Calculated properties

transition-state theory on rev-vdW-DF2//r²SCAN+rVV10 (no better than guessing on published processes) predicts that the initial uptake of bis(cyclopentadienyl)ruthenium after the inhibitor butanethiol (100 Pa; a layer with a one-molecule gap in each cell wherever it stays) on bare TiN(100) versus amorphous SiO<sub>2</sub> with 4.1 OH per nm² (10 Pa precursor partial pressure) (remark: this method missed its lab check on sticking probabilities; first steps on ideal surfaces, not a film's selectivity; one patch of a glass that a learned potential made; the limits are for a further step that takes 1 s or no time; the slab has a lower form; this approach missed its lab check on selectivity; uptake on TiN(100) may be too low) has a lower bound on log₁₀(r_TiN(100)/r_SiO<sub>2</sub>) at 150 °C of -29.6, a lower bound on log₁₀(r_TiN(100)/r_SiO<sub>2</sub>) at 250 °C of -25.1, a lower bound on log₁₀(r_TiN(100)/r_SiO<sub>2</sub>) at 350 °C of -21.7, a log10(r_TiN(100)/r_SiO<sub>2</sub>) upper bound (150 °C) of -26.0, a log10(r_TiN(100)/r_SiO<sub>2</sub>) upper bound (250 °C) of -21.8 and a log10(r_TiN(100)/r_SiO<sub>2</sub>) upper bound (350 °C) of -18.9.